NbTaHf (I4mm, no. 107) by AM05 => density of states within about 0.2 eV of the Fermi level 1.406 states/eV per atom, mean Fermi velocity 3.614 10⁵ m/s
MoGaO4F (P4/nmm, no. 129), at p = 12 GPa by GW (G0W0 from HSE06) => computed band gap 5.99 eV
In2GaAlAsP3 (Cm) by GFN1-xTB (tight binding) => highest zone-centre vibration of the computed cell 409.4 cm⁻¹
AlNaGeO4 (I-4, no. 82) by HSE06 => computed band gap 5.97 eV
AsCrF6 (R-3, no. 148) by PBEsol => elastic constant C44 46.64 GPa, largest spin moment on one atom 2.506 μB, Poisson's ratio (Hill average) 0.056, longitudinal speed of sound in a polycrystal 3.993 km/s, transverse speed of sound in a polycrystal 2.739 km/s, elastic Debye temperature 374.4 K
Ga3AlAs2Sb2 (Pmm2) by PET-OMAD-S (machine-learned potential) => energy of formation -0.21 eV per atom
AlIn2Ca3 (P4/mmm, no. 123) by PET-MAD-S 1.6 (machine-learned potential) => volume 27.4 Å³ per atom
In2Lu6O (Fm-3m, no. 225) by PBEsol => density of states within about 0.2 eV of the Fermi level 0.847 states/eV per atom, shear modulus (Hill average) 43.54 GPa, Young's modulus (Hill average) 109.1 GPa, elastic constant C11 121.5 GPa, elastic constant C12 49.40 GPa, elastic constant C44 49.38 GPa